crystal & case & theory & remark & E(+4/+3) − E$_{V}$, with E$_{V}$ of amorphous La$_{2}$O$_{3}$ [eV] \\
\hline
missing O atom with 2 H atoms added, near the boundary of amorphous La$_{2}$O$_{3}$ on amorphous SiO$_{2}$ & 0.5 Å into the a-La$_{2}$O$_{3}$ from interface 1 & TASK & one site in one model; a metastable level in HSE06; the passivant doesn't stay bonded at the defect; includes a wider rearrangement of the stack; an unsure charge correction; the same calculation in HSE06 missed its lab check & 4.46 \\